| Compound | Symmetry | Case | Method | Remark | Result | experiment |
|---|---|---|---|---|---|---|
| fcc Ti | - | - | DFT-LDA | - | density of states within about 0.2 eV of the Fermi level 1.584 states/eV per atom; mean Fermi velocity 3.790 10⁵ m/s; shear modulus (Hill average) 34.95 GPa; Young's modulus (Hill average) 95.66 GPa; elastic constant C11 144.6 GPa; elastic constant C12 109.6 GPa | Ti (P63/mmc): shear modulus = 42 GPa (293 K); Ti (hcp, P63/mmc): Young's modulus = 116 GPa |
| Pt2Mn5Re | Amm2 | uniaxial [001] strain of -2.4%, laterally clamped | DFT (PBEsol) | - | density of states within about 0.2 eV of the Fermi level 0.547 states/eV per atom; uniaxial stress, positive in tension -13.38 GPa | - |
| Sn3AgEu5 | P6_3/mcm | - | PBE+U | - | formation energy -0.51 eV per atom | - |
| Zn2CdNiO4 | Amm2 | - | DFT (PBE) | - | density of states within about 0.2 eV of the Fermi level 0.275 states/eV per atom; spin polarisation near the Fermi level -94.29 %; largest spin moment on one atom 1.558 μB | - |
| PdAg2H2 | I4/mmm | - | rSCAN | - | computed band gap 0.00 eV | - |
| HfS2 | P6_3/mmc | - | DFT-LDA | doubtful | density of states within about 0.2 eV of the Fermi level 0.143 states/eV per atom | - |
| RuO2 | P4_2/mnm | (001) biaxial strain, ε = +2.4% | DFT (PBE) | - | density of states within about 0.2 eV of the Fermi level 0.702 states/eV per atom | - |
| RbKNb2O6 | P4/mmm | -1.6% uniaxial strain along [001] | r2SCAN meta-GGA | - | computed band gap 1.89 eV | - |
| FeNi2Co | P4/mmm | - | DFT (PBE) | - | density of states at the Fermi level 0.758 states/eV per atom; mean Fermi velocity 3.256 10⁵ m/s; spin polarisation near the Fermi level -59.32 %; largest spin moment on one atom 2.772 μB | - |
| BiCuO3 | R-3c | at 6 GPa | PET-OMat-S (machine-learned potential) | - | volume 13.1 Å³ per atom | - |
| MoTiC | I-4m2 | - | DFT (PBE) | - | formation energy -0.43 eV per atom | - |
| ordered In0.5Ga0.5Se | P6_3mc | - | r2SCAN+rVV10 | - | formation energy -0.64 eV per atom | - |